DFT results

When trigonal Mg₂S₃Sn(101̄0) in P3̄m1 (9.8 Å slab) is calculated with optB86b-vdW, the IP is 4.42 eV.
We ran HSE on a sheet of BSb and found that its IP is 4.72 eV.